A C atom (bonded to 3 C, and to Ir of the surface) of intact adsorbed (1,3-cyclohexadiene)(methylcyclopentadienyl)iridium on adsorbate-free Ir(111) (at a coverage of 0.98/nm²) was studied in r²SCAN+rVV10 (remark: partly dissociated, with a bond stretched by over 18%), where its C-C bond length (min) equals 1.44 angstrom, its longest C–C bond equals 1.49 angstrom, its d(C–Ir_surf) equals 2.34 angstrom and its z − z(top heavy atom of the adsorbate-free surface) equals 2.6 angstrom.
Within binary-encounter-Bethe (BEB) theory on Hartree-Fock orbitals with an ωB97M-V threshold, gaseous Rh(NH2)(chd) (name: amido(1,3-cyclohexadiene)rhodium) (remark: not checked against measurements; Hartree-Fock's electronic state may differ from DFT's) is found to have an ionization rate constant Kiz for Maxwellian electrons at Te = 2 eV of 1e-15 m³/s, an ionization rate constant Kiz for Maxwellian electrons at Te = 3 eV of 6.1e-15 m³/s, an ionization rate constant Kiz for Maxwellian electrons at Te = 5 eV of 3.4e-14 m³/s and an ionization rate constant Kiz for Maxwellian electrons at Te = 10 eV of 1.6e-13 m³/s.
Within LAK on r²SCAN geometries, an H atom (neighbours Zn at 1.72 Å (which has 3 O), In at 1.93 Å (4 O); nearest O at 2.87 and 2.87 Å) at an O vacancy holding two H (charge 0; as two H on metals; the missing O was bonded to 2 In and 2 Zn; nearest metals Zn at 2.1 Å, In at 2.2 Å, Zn at 2.6 Å, In at 3.2 Å and Ga at 3.4 Å) in amorphous InGaZnO4 of low density (5.24 g/cm³) (remark: such values missed their lab check, which had only other elements; a learned potential made the glass; includes a lasting rearrangement of the glass) is found to have a NQCC C_Q for ²H of 0.061 MHz and an electric field gradient asymmetry parameter of 0.20.
Within ωB97M-V/SMD//B3LYP-D4 with 12 explicit outer waters, the aqueous [Ca(OH)₂(H₂O)₅] complex (pentagonal bipyramid, 2S+1 = 1) is found to have a total charge on the outer waters from IAO population analysis of -0.09 e.
Within PBEsol, tetragonal (P42/nmc) Hf₀.₅Zr₀.₅O₂ co-doped with Gd on 6.25% and Sc on 6.25% of the cation sites, with compensating vacancies on 3.12% of the O sites (no applied stress, one SQS realization with cell contents Hf₁₄Zr₁₄Gd₂Sc₂O₆₂) (remark: not checked against measurements) is found to have a pseudocubic lattice parameter, shortest axis of 5.083 angstrom, an intermediate pseudo-cubic cell parameter of 5.083 angstrom and a max(apc, bpc, cpc) of 5.139 angstrom.
fluorite-type PtGa₂ [Fm-3m] was studied in PBEsol (remark: not checked against measurements), where its SF, summed over both spins equals 37.8 Å⁻², its average Fermi velocity equals 11.3 ×10⁵ m/s and its density of states at the Fermi level equals 0.376 states/(eV atom).
The reaction AlEt3 → AlEt2* + Et* (AlEt3 = triethylaluminium) at a full inhibitor layer of aniline (bound by aniline → C6H6N* + ½ H2; 2.6 per nm²), less one molecule per cell, on bare Mo(110) (1.54 nm² cell, gas at 10 Pa) was studied in transition-state theory on optB88-vdW//r²SCAN+rVV10 (remark: not checked against measurements; an unconfirmed saddle; the product can fall back, so it assumes a further step that takes 1 s; with estimated vibrations), where its log10 of net reaction events per site per second at 150 °C, disregarding competing reactions equals -1.7, its log10 of net reaction events per site per second at 250 °C, disregarding competing reactions equals -1.3 and its log10 of net reaction events per site per second at 350 °C, disregarding competing reactions equals -1.3.
nonpolar layered hexagonal Al₀.₆₇Sc₀.₃₃N with its layers held flat and magnesium substituting for 8.33% of the cations and oxygen for 8.33% of the anions (no applied stress, one SQS realization with cell contents Al₂₈Sc₁₆Mg₄N₄₄O₄) was studied in r²SCAN+rVV10 (remark: not checked against measurements), where its energy referenced to the wurtzite polymorph equals 65.0 meV per formula unit.